At the rigid-ion Morse (force field) level, A-type gadolinia (+3.38% shear strain between [1-100] and [0001]) shows a frequency of the lowest Γ-point optical mode (negative values denote imaginary frequencies) of 87.40 cm-1. At the rev-vdW-DF2 level, BaLiSb [P-6m2, no. 187] shows a stiffness matrix element C13 of 11.72 GPa, a stiffness matrix element C33 of 62.54 GPa, a stiffness matrix element C44 of 16.84 GPa, a ν<sub>VRH</sub> of 0.214, a longitudinal acoustic velocity (polycrystalline average) of 3.581 km/s and a transverse wave speed c<sub>T</sub> in a polycrystalline solid of 2.159 km/s. At the HSE06 level, Cd5S2Se3 [R3m] (-1% biaxial strain in the (0001) plane) shows a theoretical band gap of 1.52 eV. According to PBEsol, Br<sub>4</sub>I<sub>2</sub>K<sub>2</sub>LiSc [I4/m, no. 87] (+1.5% biaxial strain in the (110) plane, other dimensions held) (remark: without LO-TO splitting) has an ω<sub>max</sub>(Γ) of 259 cm-1.